First-principles data

LAK on r2SCAN geometries gives cubic ZnS (F-43m) containing 8.0×10²⁰ cm⁻³ substitutional I on S sites (3.12% site fraction) (neutral dopants arranged periodically, fixed undoped r2SCAN cell, without spin-orbit interaction) (remark: not checked against measurements) a zone-folding-corrected Fermi velocity ratio vF(doped)/vF(undoped band) of 1, an unfolded-band spectral weight at kF of 80 %, an I-derived fraction of the band at the Fermi level EF of 0.4 % and a wavefunction weight of the undoped band on the replaced atom at kF of 1.7 %.
TASK on r2SCAN geometries gives Te-substituted InGaZnO₄ (R3m, 11.1% of the Ga sublattice, 1.4×10²¹ cm⁻³) (layered Ga/Zn ordering, periodically repeated neutral impurities of Cs symmetry, r2SCAN lattice of the pure host crystal, spin-orbit coupling not included) (remark: not checked against measurements; another form is close in energy, and other methods may prefer it) a conduction-band velocity normalised to the undoped value, after correction for supercell folding, at the energy to which one electron per dopant would fill the band of 0.95, a fraction of spectral weight remaining in the unfolded conduction band at the one-electron-per-dopant filling level of 80 %, a contribution of tellurium orbitals to the conduction band at the hypothetical Fermi surface for one electron per dopant of 3.9 % and a projection of the pristine host conduction band onto the atom the dopant replaces, at the Fermi energy assuming one electron per dopant of 2.1 %.
r2SCAN on r2SCAN+rVV10 geometries gives γ-InSe (R3m) with P on 2% of the Se sites (3.4×10²⁰ cm⁻³) (bulk layered crystal, periodic array of neutral dopants, site beside 3 In (in its layer's lower half, along z), at the undoped r2SCAN+rVV10 lattice, site symmetry 3m, no spin-orbit coupling) (remark: not checked against measurements; another form is close in energy, and other methods may prefer it) a zone-folding-corrected Fermi velocity ratio vF(doped)/vF(undoped band) of 0.98, an unfolded-band spectral weight at kF of 74 %, a P-derived fraction of the band at the Fermi level EF of 11 % and a wavefunction weight of the undoped band on the replaced atom at kF of 1.4 %.
LAK on r2SCAN geometries gives substitutionally Ta-doped MgZnO₂ (Pmc21, 6.25% of Mg sites, 1.3×10²¹ cm⁻³) (ordered alloy, periodic array of neutral dopants, at the undoped r2SCAN lattice, site symmetry 1, no spin-orbit coupling) (remark: not checked against measurements; another form is close in energy, and other methods may prefer it) a zone-folding-corrected Fermi velocity ratio vF(doped)/vF(undoped band) of 0.79, an unfolded-band spectral weight at kF of 76 %, a Ta-derived fraction of the band at the Fermi level EF of 16 % and a wavefunction weight of the undoped band on the replaced atom at kF of 0.6 %.
DFT-r2SCAN predicts that germanium-doped c-BN (F-43m) (Ge on 6.25% of B sites, 5.3×10²¹ Ge atoms per cm³) (neutral dopants arranged periodically, fixed undoped r2SCAN cell, without spin-orbit interaction) (remark: not checked against measurements) has a zone-folding-corrected Fermi velocity ratio vF(doped)/vF(undoped band) of 1, an unfolded-band spectral weight at kF of 94 %, a Ge-derived fraction of the band at the Fermi level EF of 14 % and a wavefunction weight of the undoped band on the replaced atom at kF of 4.1 %.
LAK on r2SCAN geometries predicts that bulk CdTe (F-43m) in which 1.56% of the cadmium sites are occupied by sodium (impurity density 2.3×10²⁰ cm⁻³) (regular array of uncharged dopant atoms, r2SCAN+rVV10-optimized cell of the undoped host, spin-orbit effects omitted) (remark: not checked against measurements) has a zone-folding-corrected Fermi velocity ratio vF(doped)/vF(undoped band) of 0.94, an unfolded-band spectral weight at kF of 94 %, a Na-derived fraction of the band at the Fermi level EF of 0.1 % and a wavefunction weight of the undoped band on the replaced atom at kF of 0.3 %.
LAK on r2SCAN+rVV10 geometries predicts that hexagonal 2H-MoS₂ (P63/mmc) with S sites 2.08% occupied by C (7.7×10²⁰ dopants/cm³) (periodically doped bulk layered solid, neutral dopants, cell held at the pristine r2SCAN+rVV10 size and shape, no spin-orbit interaction) (remark: not checked against measurements) has a band velocity relative to the undoped band's, corrected for the dopant array's band folding, valence band, at the level one hole per dopant would reach of 0.76, a spectral weight retained by the unfolded valence band at the level one hole per dopant would reach of 81 %, a C share of the valence band at the Fermi level for one hole per dopant of 1.8 % and an undoped-host share of the valence band on the replaced atom at the Fermi level for one hole per dopant of 0.6 %.
DFT-r2SCAN gives cubic SrTiO3 (Pm-3m) with Ge on 12.5% of the Ti sites (2.1×10²¹ cm⁻³) (periodic array of neutral dopants, at the undoped r2SCAN lattice, no spin-orbit coupling) (remark: not checked against measurements) a conduction-band velocity normalised to the undoped value, after correction for supercell folding, at the energy to which one electron per dopant would fill the band of 0.96, a fraction of spectral weight remaining in the unfolded conduction band at the one-electron-per-dopant filling level of 87 %, a contribution of germanium orbitals to the conduction band at the hypothetical Fermi surface for one electron per dopant of 0.2 % and a projection of the pristine host conduction band onto the atom the dopant replaces, at the Fermi energy assuming one electron per dopant of 12 %.
DFT-r2SCAN gives InAs (F-43m) with Pb on 3.12% of the In sites (5.6×10²⁰ cm⁻³) (periodic array of neutral dopants, at the undoped r2SCAN+rVV10 lattice, no spin-orbit coupling) (remark: not checked against measurements; its carriers are neither clearly free nor bound) a conduction-band velocity normalised to the undoped value, after correction for supercell folding, at the energy to which one electron per dopant would fill the band of 0.94, a fraction of spectral weight remaining in the unfolded conduction band at the one-electron-per-dopant filling level of 61 %, a contribution of lead orbitals to the conduction band at the hypothetical Fermi surface for one electron per dopant of 2.2 % and a projection of the pristine host conduction band onto the atom the dopant replaces, at the Fermi energy assuming one electron per dopant of 2.0 %.
TASK on r2SCAN geometries predicts that GaSb (F-43m) with S on 6.25% of the Sb sites (1.1×10²¹ cm⁻³) (periodic array of neutral dopants, at the undoped r2SCAN+rVV10 lattice, no spin-orbit coupling) (remark: not checked against measurements; the band is ill-defined at some k-points; the mass is rough, as the band is strongly mixed) has a zone-folding-corrected Fermi velocity ratio vF(doped)/vF(undoped band) of 0.89.
HSE06 on r2SCAN geometries predicts that MgZnO2 (Pmc21) with Cl on 6.25% of the O sites (2.6×10²¹ cm⁻³) (ordered alloy, periodic array of neutral dopants, site beside 2 Mg and 2 Zn, at the undoped r2SCAN lattice, site symmetry m, no spin-orbit coupling) (remark: not checked against measurements; another form is close in energy, and other methods may prefer it) has a zone-folding-corrected Fermi velocity ratio vF(doped)/vF(undoped band) of 1.04, an unfolded-band spectral weight at kF of 95 %, a Cl-derived fraction of the band at the Fermi level EF of 3.2 % and a wavefunction weight of the undoped band on the replaced atom at kF of 3.6 %.
LAK on r2SCAN geometries predicts that thallium-doped Si₃Ge (P-4m2) containing 7.5×10²⁰ cm⁻³ of substitutional Tl_Si (2.08% of that sublattice) (ordered alloy, periodic neutral dopants, site beside 2 Si and 2 Ge, undoped r2SCAN lattice, site symmetry mm2, no SOC) (remark: not checked against measurements; another form is close in energy, and other methods may prefer it; the band is ill-defined at some k-points; the mass is rough, as the band is strongly mixed) has a zone-folding-corrected Fermi velocity ratio vF(doped)/vF(undoped band) of 0.94.